Computed values

MoO3 (space group #130)
functional: r²SCAN+U
magnetic moment: 0.00 μB per atom

Tl2PtS2 (space group #71)
functional: r2SCAN
magnetic moment: 0.00 μB per atom